DFT results

## rhombohedral Rh3Se8 (space group R-3), structure optimized with r2SCAN
LAK + Boltzmann transport with a constant relaxation time results
remark: the same calculation in r2SCAN missed its lab check on Hall coefficients for a constant mean free path; so anisotropic that a polycrystal's value can lie far from the mean
ordinary Hall coefficient R0 at 295 K in a weak field parallel to a (negative for electron-like carriers): -4.30 ×10⁻¹⁰ m³/C
normal Hall coefficient at 295 K in a weak magnetic field parallel to c (negative for n-type conduction): -12.4 ×10⁻¹⁰ m³/C
direction-averaged ordinary low-field Hall coefficient RH at 295 K (negative for electrons): -7.01 ×10⁻¹⁰ m³/C

## trigonal Pt2Al3 (space group P-3m1), 0.2 at.% Al-rich
PBEsol + dilute-defect thermodynamics results
remark: the same calculation in r2SCAN missed its lab check on diffusion in compounds
c-axis effective activation energy for diffusion mediated by Al vacancies at 300 °C, E_f + Em: 3.66 eV
effective activation energy of Al interstitial diffusion along the c axis at 300 °C (formation + migration): 1.14 eV

## methylated amorphous SiO2 as a model for SiOCH, with 2.8 Si–CH3 nm⁻² and 1.4 OH nm⁻², reaction C-H* + RuO4 → C-(RuO4·H)* at a full inhibitor layer of (dimethylamino)dimethyl(octyl)silane (bound by SiMe2(nOct)(NMe2) + H* → SiC10H23* + C2H7N; 0.7 per nm²), simulation cell cross-section 1.45 nm²
r2SCAN+rVV10 results
remark: not checked against measurements; one patch of a glass that a learned potential made; the slab may have a lower form
reaction energy with the products still adsorbed, referenced to the separated reactants: -0.91 eV

## interstitial hydrogen in amorphous indium gallium zinc oxide (In:Ga:Zn = 2:1:2)
HSE06 (relaxed in HSE06) results
remark: a learned potential made the glass; not checked against measurements; the RPA puts such levels lower in energy
site-to-site spread (1σ) in the (+1/-1) defect level with only the hydride included in charge state -1: 0.18 eV